Computed values

Task: estimate the r²SCAN+rVV10 result for K2HgSe2 (C2/m).
Answer: shear modulus of elasticity 5 GPa and modulus of elasticity 15 GPa

Task: estimate the r²SCAN result for Y2WO6 (P2/c).
Answer: shear modulus of elasticity 79 GPa and modulus of elasticity 205 GPa

Q: What does r²SCAN give for La5RhS4 (I4/m)?
A: The shear modulus of elasticity is 31 GPa and the modulus of elasticity is 82 GPa.

Task: estimate the r²SCAN result for WTc4CoIr2 (Amm2).
Answer: shear modulus of elasticity 163 GPa and modulus of elasticity 416 GPa